First-principles data

## CF₃C(O)₂CHC(CF₃)O* fragmentation step giving CHC(CF₃)O* + CF₃C(O)O* on an Rh(100) slab
r²SCAN+rVV10//rev-vdW-DF2 results
remark: not checked against measurements
surface reaction energy ΔE, each adsorbate in its own cell: -0.89 eV

## N-doped Pca2₁ HfO₂ with N substituting on 3.12% of the anion sublattice and compensating O vacancies on 1.56% of O sites, (111) film at 0% biaxial strain, Hf32O61N2 cell, uniform polarization reversal with oxygen crossing the cation planes, through Pbcm
r²SCAN+rVV10 results
remark: not checked against measurements
ferroelectric switching barrier: 184.7 meV per formula unit
relative energy of the reversed state (initial state = 0, dopants not redistributed): 22.0 meV per formula unit
spontaneous polarization Ps (half the switched charge along c): 67.5 μC/cm2
spontaneous polarization in the film thickness direction: 39.4 μC/cm2

## Ta5N6 [P63/mcm], O trapped at a vacancy of N, O next to 5 Ta and 1 N
r2SCAN results
remark: the real crystal is probably full of vacancies, unlike this ideal one
O LVM energy (lowest of 3 modes, fixed host): 46 meV
ħω_2 of O in the frozen host (ω1 ≤ ω2 ≤ ω3): 52 meV
highest O vibrational frequency ħω in the rigid-lattice approximation: 56 meV

## H adatom on the Al-terminated (101̄1) surface of Ni₂Al₃
rev-vdW-DF2 results
shortest H-Al distance (adsorbate H, surface Al): 1.61 Å

## N_O point defect close to the interface of amorphous Al₂O₃ on amorphous InGa₃Zn₂O₈, 5.2 Å into the amorphous Al2O3 from interface 1, at a site bonded to 4 Al
HSE06 results
remark: one site in one model
total spin magnetic moment (q = +4): 1 μB
nearest-neighbor distance of the N atom, to O, charge state +4: 1.133 Å
intrinsic atomic orbital (IAO) partial charge of N in charge state +4: 0.18 e
largest Hirshfeld atomic magnetic moment, on N, in charge state +4: 0.49 μB

## Ga3AlP4 [P-43m], Zn on Ga's site, an ordered alloy
HSE06 results
remark: not checked against measurements
maximum stable charge state, q_max: 0.00 e
lowest stable charge state q: -1 e

## MoP [P6̄m2, no. 187], Oᵢ, under 1 bar each of H2O and H2, if no compound forms
r2SCAN results
remark: not checked against measurements
base-10 logarithm of the solid solubility of oxygen at 100 °C in atoms per matrix atom: -36.9
base-10 logarithm of the solid solubility of oxygen at 400 °C in atoms per matrix atom: -21.5
base-10 logarithm of the solid solubility of oxygen at 800 °C in atoms per matrix atom: -14.3

## gaseous BaCl2, name: barium dichloride
G0W0@ωB97X-D3(BJ)//ωB97X-D3(BJ) results
binding energy of occupied level 1 counted down from the HOMO, degenerate levels counted once: 10.3 eV

## SiH₂Cl₂ adsorbed on the CH₃O-precovered Si-terminated NbSi₂(101̄2) surface (7.8 CH₃O/nm²), 1.53 nm² cell
RPBE//rev-vdW-DF2 results
remark: the same calculation in rev-vdW-DF2 missed its lab check on clean surfaces; the surface itself rearranges; an adsorbed state may be short-lived; it may split as it lands; it binds differently on the clean surface
weakening of adsorption relative to the clean surface (positive if weaker): 0.16 eV

## α-Al₂O₃ [R3̄c, no. 167], Ruᵢ, charge 0, spin 1, about S6 symmetry, nucleus: Al with 6 O at 1.84 to 2.13 Å and 1 Ru at 2.20 Å, 2.2 Å from the atom with the most spin, mean of 2 alike
HSE06 results
remark: the ground state is unsure
²⁷Al quadrupolar coupling constant: -10.2 MHz
nuclear quadrupole coupling asymmetry η: 0.00
spin density integrated over the atom's Voronoi cell: -0.010 electrons
integrated s spin density inside the atomic PAW sphere: -0.006 electrons
spin-up minus spin-down p occupation in the atom's PAW sphere: -0.006 electrons
integrated d spin density inside the atomic PAW sphere: -0.001 electrons

## m-HfO₂, Liᵢ–Sr_Hf complex, charge 0, spin 1/2, about C1 symmetry, nucleus: Hf with 7 O at 2.02 to 2.21 Å, 2.2 Å from the atom with the most spin
DD-PBE0 on HSE06 geometries results
remark: this charge is never the stable one
spin density integrated over the atom's Voronoi cell: -0.004 electrons

## α-cristobalite SiO₂(101) surface with 2.4 OSi(CH3)3 and 2.4 OH groups per nm², N atom (in a molecule with no bond to the surface; bonded to 2 C and Zr; one of 4 alike) of intact adsorbed Zr(NMe2)4, coverage 0.61 per nm²
r²SCAN on r²SCAN+rVV10 geometries results
remark: one of several forms of this termination
ground-state partial charge on N from Bader analysis: -1.29 e
atoms-in-molecules (AIM) charge on N with the core vacancy present and its charge counted: -1.22 e
Bader electron gain ΔN of the adsorbate in response to core ionization (overestimates the transferred charge): 0.05
highest minus lowest initial-state N 1s core-level shift (CLS) among like atoms: 0.31 eV